Calculations on the reaction Ru(dmbd)(CO)3* → Ru(dmbd)(CO)2* + CO* on Ru(0001) precovered with 1.3 dmbd per nm² (1.59 nm² cell, dmbd: 2,3-dimethylbutadiene) with optB88-vdW//rev-vdW-DF2 (remark: the same calculation in rev-vdW-DF2 missed its lab check on clean surfaces' barriers; a ligand is bound by another atom than usual) yield a reaction barrier measured from the adsorbed reactant of 0.10 eV.